DFT results

We ran HSE06 on CrHf4 in I4/m and found that its elastic stiffness constant C33 is 242.4 GPa, its elastic stiffness constant C44 is 38.51 GPa, its Hill-averaged Poisson ratio is 0.301, its longitudinal sound velocity vl (polycrystalline) is 3.817 km s⁻¹, its transverse acoustic velocity vT in polycrystalline form is 2.037 km s⁻¹ and its elastic Debye temperature θD is 247.3 K.

When Ge5Sn3C6 in Cm is calculated with PET-MAD-S 1.6 (machine-learned potential), the bulk elastic modulus is 65 GPa.

When Zn2GeSiN4 in I-42m is calculated with r²SCAN, the CBM effective mass is 0.26 m₀.

When ordered CaS0.75Se0.25 in P4/mmm (P = 1 GPa) is calculated with PET-MAD-S 1.6 (machine-learned potential), the average volume per atom is 23.6 Å³/atom.

We ran PET-OMAD-S (machine-learned potential) on Pb4PdPt in P4/mmm and found that its lowest zone-centre optic mode frequency (negative when imaginary) is 33.30 cm^-1.

We ran PBEsol on Hg2BC2 in I4/mmm and found that its electronic density of states near the Fermi level (within about 0.2 eV) is 0.243 states/eV per atom, its elastic stiffness constant C11 is 178.7 GPa, its elastic stiffness constant C12 is 112.2 GPa, its elastic stiffness constant C13 is 58.08 GPa, its elastic stiffness constant C33 is 165.3 GPa and its elastic stiffness constant C44 is 24.09 GPa.

When Ga2In3As4Sb in R3m is calculated with r²SCAN, the ΔEf is -0.32 eV/atom.

We ran r²SCAN on ordered Sc0.5In0.5N in R-3m (P = 10 GPa) and found that its average volume per atom is 11.5 Å³/atom.